First-principles data

Q: What does DFT-HSE06 give for La on the Al site (LaAl) in alpha-aluminum(III) oxide (charge +1, spin 1/2, about C1 symmetry, nucleus: O with 4 Al at 1.84 to 1.99 Å, 2.75 Å from the atom with the most spin)?
A: The integrated p spin density inside the atomic PAW sphere is 0.022 electrons.

Q: What does DFT-HSE06 give for F in an interstitial position (F_i) in low quartz (silicon(IV) oxide) (charge 0, spin 1/2, about C1 symmetry, nucleus: O with 2 Si at 1.60 to 1.62 Å, 2.57 Å from the atom with the most spin)?
A: The integrated p spin density inside the atomic PAW sphere is 0.029 electrons.

Task: estimate the DFT-HSE06 result for a vacancy of N next to interstitial H in β-Si3N4 (P63/m) (charge -3, spin 1/2, on the N site with 3 Si at a mean 1.74 Å, about Cs symmetry, nucleus: N with 3 Si at 1.68 to 2.06 Å, 2.06 Å from the atom with the most spin).
Answer: integrated p spin density inside the atomic PAW sphere 0.026 electrons

Task: estimate the DFT-HSE06 result for a vacancy–Ti defect pair (VO–TiHf) in monoclinic hafnium(IV) oxide (P2_1/c, No. 14) (charge -2, spin 1, on the O site with 4 Hf at a mean 2.20 Å, about C1 symmetry, nucleus: O with 2 Hf at 1.98 to 2.06 Å and 1 Ti at 2.13 Å, 2.13 Å from the atom with the most spin).
Answer: integrated p spin density inside the atomic PAW sphere -0.005 electrons